Simulation summary

[PBEsol on r2SCAN+rVV10 geometries] a free-standing (111) film of 5 cation layers cut from non-polar orthorhombic (Pbcn) Hf0.5Zr0.5O2, indexed on a 4.9 × 5.7 × 5.2 Å cell, Hf and Zr in alternate planes, at -1.5% biaxial strain, bare (remark: not checked against measurements): energy of the equally strained crystal that it was cut from relative to the bulk monoclinic (P21/c) phase without strain = 158.9 meV per cation